Computed values

Q: What does r²SCAN+rVV10 give for the reaction [C8H18O3P]* + Mo(CO)6 → [C8H18O3P]Mo(CO)5* + CO at a full inhibitor layer of octylphosphonic acid (bound by OctPO3H2 + OH* → PC8H18O3* + H2O; 4.1 per nm²), less one molecule per cell, on amorphous SiO2 surface bearing 4.1 OH groups per nm² (1.45 nm² cell) (remark: an unconfirmed saddle; one patch of a glass that a learned potential made; the reference layer relaxed to a lower form; the slab has a lower form)?
A: The interatomic distance between the reacting molybdenum and oxygen atoms at the transition state is 2.78 angstrom and the interatomic distance between the reacting molybdenum and carbon atoms at the transition state is 2.81 angstrom.